Calculated properties

| compound | symmetry | method | result |
|---|---|---|---|
| Y2ZrNi2 | Immm | r2SCAN | number of electrons in occupied 4d states per Y atom 2.1; yttrium 4d band centre (filled states only, Fermi level at zero) -1.75 eV; number of electrons in occupied 4d states per Zr atom 3.3; zirconium 4d band centre (filled states only, Fermi level at zero) -1.75 eV; number of electrons in occupied 3d states per Ni atom 8.9; nickel 3d band centre (filled states only, Fermi level at zero) -2.19 eV |
| K2HgPdF6 | #14 | r2SCAN | number of electrons in occupied 2p states per F atom 5.7; occupied F 2p band centre relative to the VBM -3.47 eV |
| NiAu3Sn6 | #14 | r2SCAN | number of electrons in occupied 5p states per Sn atom 2.6; tin 5p band centre (filled states only, Fermi level at zero) -3.48 eV |
| Rh5Be7 | Immm | r2SCAN | number of electrons in occupied 4d states per Rh atom 8.3; rhodium 4d band centre (filled states only, Fermi level at zero) -2.86 eV |
| KYGa2I6 | R3 | r²SCAN+rVV10 | number of electrons in occupied 3p states per K atom 6.0; occupied K 3p band centre relative to the VBM -14.05 eV; number of electrons in occupied 4d states per Y atom 1.8; number of electrons in occupied 4s states per Ga atom 1.9; occupied Ga 4s band centre relative to the VBM -3.83 eV; number of electrons in occupied 4p states per Ga atom 1.1 |
| Bi2Ge3S6 | #160 | r²SCAN+rVV10 | number of electrons in occupied 6s states per Bi atom 2.0; bismuth 6s band centre (filled states only, Fermi level at zero) -11.46 eV; number of electrons in occupied 6p states per Bi atom 2.3; number of electrons in occupied 4s states per Ge atom 1.8; germanium 4s band centre (filled states only, Fermi level at zero) -7.12 eV; number of electrons in occupied 4p states per Ge atom 1.9 |
| CsTlGeO2Se | #2 | r²SCAN+rVV10 | number of electrons in occupied 4p states per Se atom 4.6; occupied Se 4p band centre relative to the VBM -1.81 eV |
| Ti6C4As | #63 | r2SCAN | number of electrons in occupied 4p states per As atom 3.9; arsenic 4p band centre (filled states only, Fermi level at zero) -4.10 eV |